First-principles data

| crystal | space group | system | theory | remark | result |
|---|---|---|---|---|---|
| ordered MgSnAs₁.₅P₀.₅ | C2 | - | a model fitted to full electron-phonon transport (PBEsol, on bands fitted to HSE06's, with spin-orbit coupling) | - | highest direction-averaged hole power factor (PF), modeled by a fit to full matrix elements 11 μW/(cm K²) |
| Ba₂GeS₂Se₂ | Ama2 | - | a model fitted to full electron-phonon transport (PBEsol, on bands fitted to HSE06's, with spin-orbit coupling) | - | highest direction-averaged hole power factor (PF), modeled by a fit to full matrix elements 3.0 μW/(cm K²); maximum n-type power factor (direction-averaged, from a model fitted to full matrix elements) 2.2 μW/(cm K²) |
| huntite-type Al₃B₄ErO₁₂ | - | - | a model fitted to full electron-phonon transport (PBEsol, on bands fitted to HSE06's) | - | highest direction-averaged hole power factor (PF), modeled by a fit to full matrix elements 1.0 μW/(cm K²); maximum n-type power factor (direction-averaged, from a model fitted to full matrix elements) 3.1 μW/(cm K²) |
| MgTe | F-43m | - | a model fitted to full electron-phonon transport (PBEsol, on bands fitted to HSE06's, with spin-orbit coupling) | - | highest direction-averaged hole power factor (PF), modeled by a fit to full matrix elements 6.7 μW/(cm K²) |
| InP | - | - | a model fitted to full electron-phonon transport (PBEsol, on bands fitted to HSE06's, with spin-orbit coupling) | - | highest direction-averaged hole power factor (PF), modeled by a fit to full matrix elements 24 μW/(cm K²) |
| ordered In₀.₇₅Al₀.₂₅P | P-43m | - | a model fitted to full electron-phonon transport (PBEsol, on bands fitted to HSE06's, with spin-orbit coupling) | - | highest direction-averaged hole power factor (PF), modeled by a fit to full matrix elements 21 μW/(cm K²) |
| BeSe₂Zn | I-42d | - | a model fitted to full electron-phonon transport (PBEsol, on bands fitted to HSE06's, with spin-orbit coupling) | - | highest direction-averaged hole power factor (PF), modeled by a fit to full matrix elements 12 μW/(cm K²) |
| ilmenite-type MgO₃Ti | - | - | a model fitted to full electron-phonon transport (PBEsol, on bands fitted to HSE06's, with spin-orbit coupling) | - | highest direction-averaged hole power factor (PF), modeled by a fit to full matrix elements 10 μW/(cm K²) |
| AlAs | - | - | a model fitted to full electron-phonon transport (PBEsol, on bands fitted to HSE06's, with spin-orbit coupling) | - | highest direction-averaged hole power factor (PF), modeled by a fit to full matrix elements 17 μW/(cm K²) |
| Cd4BeTe5 | I-4 | - | a model fitted to full electron-phonon transport (PBEsol, on bands fitted to HSE06's, with spin-orbit coupling) | - | highest direction-averaged hole power factor (PF), modeled by a fit to full matrix elements 14 μW/(cm K²) |
| CuN₂P | I-42d | - | a model fitted to full electron-phonon transport (PBEsol, on bands fitted to HSE06's, with spin-orbit coupling) | not converged | highest direction-averaged hole power factor (PF), modeled by a fit to full matrix elements 22 μW/(cm K²) |
| Cd4OS3 | P-43m | - | a model fitted to full electron-phonon transport (PBEsol, on bands fitted to HSE06's, with spin-orbit coupling) | - | highest direction-averaged hole power factor (PF), modeled by a fit to full matrix elements 12 μW/(cm K²) |
| chalcopyrite MgP₂Sn | - | - | a model fitted to full electron-phonon transport (PBEsol, on bands fitted to HSE06's, with spin-orbit coupling) | - | highest direction-averaged hole power factor (PF), modeled by a fit to full matrix elements 12 μW/(cm K²) |
| zinc blende MgS | - | carriers: both | a model fitted to full electron-phonon transport (PBEsol, on bands fitted to HSE06's, with spin-orbit coupling) | - | highest direction-averaged hole power factor (PF), modeled by a fit to full matrix elements 7.8 μW/(cm K²) |
| NbO₃Rb | P4mm | - | a model fitted to full electron-phonon transport (PBEsol, on bands fitted to HSE06's) | - | highest direction-averaged hole power factor (PF), modeled by a fit to full matrix elements 2.5 μW/(cm K²) |
| half-Heusler ScAuSn | F-43m | - | a model fitted to full electron-phonon transport (PBEsol, on bands fitted to HSE06's, with spin-orbit coupling) | - | highest direction-averaged hole power factor (PF), modeled by a fit to full matrix elements 64 μW/(cm K²) |